Simulation summary

## the aqueous equilibrium [Hf(OH)4(H2O)2] + H2PO2⁻ + H⁺ ⇌ [Hf(H2PO2)(OH)3(H2O)2] + H2O, ligand, in any protonation state: hypophosphite
r²SCAN-D4/SMD//B3LYP-D4 with 12 explicit outer waters results
remark: not checked against measurements, and ωB97M-V/SMD's mean absolute error on binding constants is 1.8 log units
log10(K$_{eq}$) at T = 25 °C: 5.8

## interstitial H in amorphous In-Ga-Zn oxide (In:Ga:Zn = 5:1:3), 168-atom sample no. 3, Fermi level at the conduction band minimum, against ½H2
HISS results
remark: a learned potential made the glass; not checked against measurements
formation energy E^f[X^q] of the lowest-energy site, q = +1: -1.12 eV
ΔE$_{f}$(q = -1) at the lowest-energy site, with q = -1 limited to the hydride: 0.82 eV